Simulation summary

Compound	Symmetry	Case	Method	Workfunction [eV]
Sc3CrC3	Cmcm	(010) surface, no spin	DFT (PBEsol)	3.35
(101̄0)-oriented hexagonal Lu₂Se surface	P6₃/mmc, No. 194	-	r2SCAN+rVV10	4.01
SrCd	Pm-3m	(211) surface	r2SCAN meta-GGA	2.69
Th3C2O	Immm	(010) surface	r2SCAN+rVV10	2.37
(301)-oriented orthorhombic CaPd₂As surface	Pnma, No. 62	-	r2SCAN meta-GGA	3.97
(201)-oriented monoclinic Mn₅Fe₂ surface	C2/c, No. 15	-	r2SCAN meta-GGA	4.59
(103)-oriented orthorhombic YZr₂N₃ surface	Immm, No. 71	-	r2SCAN meta-GGA	1.81
Cu3SeBr2	Imm2	(010) surface	r2SCAN meta-GGA	5.34